* CaO3 (Aea2): HSE volume 12.3 A^3/atom
* BeTe (F-43m), -2.25% uniaxial strain along [110], other dimensions held: GGA-PBEsol energy relative to the unstrained structure 4.777 meV/atom, uniaxial stress (tension positive) -2.902 GPa
* Zr6CN5 (P-3m1): GGA-PBEsol electron-phonon resistivity at 300 K 14.7 μΩ·cm
* antiperovskite Sc3InN (Pm-3m): PET-OMat-S (machine-learned potential) (remark: without LO-TO splitting) highest Γ-point phonon frequency 465 cm^-1
* CsLiZn2P2 (No. 164): GGA-PBEsol elastic constant C13 23.59 GPa, elastic constant C33 60.01 GPa, elastic constant C44 24.49 GPa, Poisson's ratio (Hill) 0.253, aggregate compressional wave velocity VP 4.368 km s⁻¹, isotropic aggregate VS 2.511 km s⁻¹
* Ti2Si2TeSe (No. 99): GGA-PBEsol (remark: without LO-TO splitting) highest Γ-point phonon frequency 380 cm^-1
* YScInGaN4 (No. 6): r²SCAN mass per unit volume 5.237 g cm⁻³, average nearest-neighbor distance 2.056 Å, lattice constant a 5.968 Å, unit cell dimension b 3.488 Å, lattice parameter c 6.003 Å, lattice parameter β (conventional cell) 108.2 deg
* Ba2SeH2 (No. 139): WC E_f -1.11 eV atom⁻¹
* Sc2O (No. 186): BEEF-vdW E_f -1.94 eV atom⁻¹
* H2AlCl5 (No. 1): r2SCAN+D3(BJ) (remark: doubtful) direction-averaged hole mass mh (harmonic mean) 4.740 m_0
* Ag2CO3 (No. 11): HSE (remark: without LO-TO splitting) highest Γ-point phonon frequency 1560 cm^-1
* Cu2HgSnSe3Te (No. 8): PET-OMAD-S (machine-learned potential) volume 25.4 A^3/atom
* SiGe (No. 156): PET-MAD-S 1.6 (machine-learned potential) frequency of the lowest Γ-point optical mode (negative values denote imaginary frequencies) 56.67 cm^-1
* ScTlGeI6 (No. 149): GGA-PBEsol elastic constant C13 11.27 GPa, elastic constant C33 14.72 GPa, elastic constant C44 7.73 GPa, Poisson's ratio (Hill) 0.324, aggregate compressional wave velocity VP 2.178 km s⁻¹, isotropic aggregate VS 1.111 km s⁻¹
* Fr2SnCl4 (No. 139): rMS-RPBEl direction-averaged hole mass mh (harmonic mean) 0.283 m_0
* BaCoS2O8 (No. 12): PBEsol+DMFT largest long-lived d-shell local moment in the paramagnetic state 2.883 Bohr magnetons, largest instantaneous d-shell moment m_inst 2.904 Bohr magnetons
* RbPdH3 (No. 194): r²SCAN volume 16.2 A^3/atom
* SnPt2S4Se2 (No. 156), +1.5% strain applied along the [1-100] axis: DD-PBE0 computed Eg^dir 1.304 eV
* Cs4BaSr3Bi4 (I-42m), -0.8% biaxial strain in the (001) plane: HSE frequency of the lowest Γ-point optical mode (negative values denote imaginary frequencies) 25.07 cm^-1
* La2Ni2AsP (Amm2): HSE electronic DOS in a window of about ±0.4 eV centered on the Fermi energy 0.264 states/eV per atom
* Y2S2Se (No. 71): HSEsol computed band-gap energy 2.67 eV
* CdZn3SeTe3 (Pmm2): PET-OMat-S (machine-learned potential) polycrystalline shear modulus in the Voigt-Reuss-Hill approximation 19.08 GPa, aggregate Young's modulus Y (VRH) 49.73 GPa, Poisson's ratio (Hill) 0.303, aggregate compressional wave velocity VP 3.537 km s⁻¹, isotropic aggregate VS 1.879 km s⁻¹, elastic-constant Debye temperature TD 202.1 K
* AuCuGaAl (No. 67): GGA-PBEsol electronic DOS in a window of about ±0.2 eV centered on the Fermi energy 0.258 states/eV per atom
* Ta2Co (No. 140), biaxially strained by +2% in the (110) plane, cell otherwise fixed: r²SCAN frequency of the lowest Γ-point optical mode (negative values denote imaginary frequencies) 79.65 cm^-1